[PBE+D3(BJ)] α-NaH2N [Fddd], neutral H vacancy, 32-atom cell (remark: doubtful): calculated widest gap in the density of states around E_F = 1.037 eV